Computed values

crystal  space group  theory  modulus of rigidity [GPa]  Young's modulus E [GPa]
SnTiZr₁₉Sb₁₂N₃  P1  r²SCAN  54  140
NaAlO₂ (sodium aluminate)  Cm  r²SCAN  45  116
Mg₃CaSi₄O₁₂  P2/c  r²SCAN  66  165
V-Ru compound V₅Ru  Cmmm  r²SCAN  61  168
tantalum sulfide (Ta₉S)  Amm2  r²SCAN+D4  76  202
thallium yttrium chloride (TlYCl₆)  P2₁/c  r²SCAN+rVV10  15  38
NbTe₂ (niobium ditelluride)  R3m  r²SCAN+D4  21  50
Ca4Sb3  I-43d  r²SCAN  20  52